Simulation summary

Q: What does DFT-r2SCAN give for pyrochlore Yb₂Ge₂O₇?
A: The energy above the ground-state hull is 0.0 meV per atom, the cohesive energy Ec is 5.55 eV per atom, the mass per unit volume is 8.44 g/cm³ and the heat of formation with spin-orbit effects included is -2.693 eV per atom.